Computed values

We ran DFT (PBEsol) on IrRhCu2 (space group P3m1) and found that its volume is 13 Å³ per atom.